We ran DD-PBE0 on HSE06 geometries on a complex of calcium replacing aluminum and magnesium replacing aluminum in 2H-aluminium nitride (charge 0, spin 1, about Cs symmetry, nucleus: Al with 4 N at 1.86 to 1.94 Å, 1.94 Å from the atom with the most spin) (remark: the ground state is unsure) and found that its ²⁷Al quadrupolar coupling constant is 8.94 MHz and its Voronoi atomic spin population ρ is -0.001 electrons.
When a complex of calcium replacing aluminum and an oxygen vacancy defect in α-aluminum(III) oxide (charge +2, spin 1/2, about C1 symmetry, nucleus: Al with 6 O at 1.85 to 1.95 Å, 1.94 Å from the atom with the most spin) is calculated with r2SCAN on HSE06 geometries, the ²⁷Al quadrupolar coupling constant is 4.42 MHz and the Voronoi atomic spin population ρ is -0.006 electrons.